Calculated properties

formula  case  theory  remark  result
isolated neutral P–Kr diatomic system  lowest electronic state found, relative to the separated-atom limit  scalar-relativistic ωB97M-V  not checked against measurements  interaction energy ΔE_int at 0.5 Å 1106.3 eV; interaction energy ΔE_int at 0.6 Å 621.8 eV; interaction energy ΔE_int at 0.7 Å 375.9 eV; interaction energy ΔE_int at 0.8 Å 244.3 eV; interaction energy ΔE_int at 0.9 Å 165.8 eV; interaction energy ΔE_int at 1 Å 113.5 eV
an isolated pair of neutral Te and Pt atoms  lowest electronic state found, relative to the separate atoms  scalar-relativistic ωB97M-V  not checked against measurements; lacks spin-orbit coupling, which matters here  interaction energy ΔE_int at 1.2 Å 135.2 eV; interaction energy ΔE_int at 1.3 Å 86.27 eV; interaction energy ΔE_int at 1.4 Å 53.86 eV; interaction energy ΔE_int at 1.5 Å 32.92 eV; interaction energy ΔE_int at 1.6 Å 19.32 eV; interaction energy ΔE_int at 1.8 Å 4.808 eV
isolated neutral Kr–Ru diatomic system  lowest electronic state found, relative to the separated-atom limit  scalar-relativistic ωB97M-V  not checked against measurements; the basis may hold a barely bound electron too tightly  interaction energy ΔE_int at 0.35 Å 6523.5 eV
an isolated pair of neutral Co and Kr atoms  lowest electronic state found, relative to the separate atoms  scalar-relativistic MP2  not checked against measurements  interaction energy ΔE_int at 0.8 Å 298.7 eV; interaction energy ΔE_int at 0.9 Å 174.0 eV; interaction energy ΔE_int at 1 Å 105.8 eV; interaction energy ΔE_int at 1.1 Å 66.49 eV; interaction energy ΔE_int at 1.2 Å 42.05 eV; interaction energy ΔE_int at 1.3 Å 26.63 eV
an isolated pair of neutral P and Cu atoms  lowest electronic state found, relative to the separate atoms  scalar-relativistic LDA  not checked against measurements  interaction energy ΔE_int at 0.5 Å 832.5 eV; interaction energy ΔE_int at 0.6 Å 481.1 eV; interaction energy ΔE_int at 0.7 Å 271.5 eV; interaction energy ΔE_int at 0.8 Å 153.6 eV; interaction energy ΔE_int at 0.9 Å 89.79 eV; interaction energy ΔE_int at 1 Å 54.28 eV
isolated neutral Mg–Cr diatomic system  lowest electronic state found, relative to the separated-atom limit  scalar-relativistic LDA  not checked against measurements  interaction energy ΔE_int at 0.45 Å 825.1 eV; interaction energy ΔE_int at 0.5 Å 602.4 eV; interaction energy ΔE_int at 0.6 Å 347.7 eV; interaction energy ΔE_int at 0.7 Å 219.4 eV; interaction energy ΔE_int at 0.8 Å 145.0 eV; interaction energy ΔE_int at 0.9 Å 95.33 eV
an isolated pair of neutral Sb and Hg atoms  lowest electronic state found, relative to the separate atoms  scalar-relativistic ωB97M-V  not checked against measurements  interaction energy ΔE_int at 2.6 Å 0.277 eV; interaction energy ΔE_int at 2.8 Å 0.040 eV; interaction energy ΔE_int at 3 Å -0.044 eV
an isolated pair of neutral Mn and As atoms  lowest electronic state found, relative to the separate atoms  scalar-relativistic LDA  not checked against measurements  interaction energy ΔE_int at 0.6 Å 724.3 eV; interaction energy ΔE_int at 0.7 Å 434.6 eV; interaction energy ΔE_int at 0.8 Å 266.0 eV; interaction energy ΔE_int at 0.9 Å 162.7 eV; interaction energy ΔE_int at 1 Å 99.33 eV; interaction energy ΔE_int at 1.1 Å 60.96 eV
isolated neutral Cr–Br diatomic system  lowest electronic state found, relative to the separated-atom limit  scalar-relativistic MP2  not checked against measurements; less sure, as one determinant describes the pair poorly  interaction energy ΔE_int at 1.1 Å 72.35 eV
an isolated pair of neutral N and Sc atoms  lowest electronic state found, relative to the separate atoms  scalar-relativistic r2SCAN  not checked against measurements  interaction energy ΔE_int at 0.1 Å 10773.2 eV; interaction energy ΔE_int at 0.125 Å 7559.4 eV; interaction energy ΔE_int at 0.15 Å 5569.1 eV; interaction energy ΔE_int at 0.2 Å 3273.7 eV; interaction energy ΔE_int at 0.25 Å 2051.9 eV; interaction energy ΔE_int at 0.3 Å 1356.5 eV
an isolated pair of neutral H and Bi atoms  lowest electronic state found, relative to the separate atoms  scalar-relativistic r2SCAN  not checked against measurements  interaction energy ΔE_int at 0.07 Å 8886.4 eV; interaction energy ΔE_int at 0.1 Å 5055.3 eV; interaction energy ΔE_int at 0.125 Å 3445.1 eV; interaction energy ΔE_int at 0.15 Å 2452.9 eV; interaction energy ΔE_int at 0.2 Å 1370.0 eV; interaction energy ΔE_int at 0.25 Å 851.6 eV
isolated neutral He–Rb diatomic system  lowest electronic state found, relative to the separated-atom limit  scalar-relativistic r2SCAN  not checked against measurements  interaction energy ΔE_int at 0.3 Å 657.6 eV; interaction energy ΔE_int at 0.35 Å 475.2 eV; interaction energy ΔE_int at 0.4 Å 354.2 eV; interaction energy ΔE_int at 0.45 Å 267.7 eV; interaction energy ΔE_int at 0.5 Å 204.0 eV; interaction energy ΔE_int at 0.6 Å 122.0 eV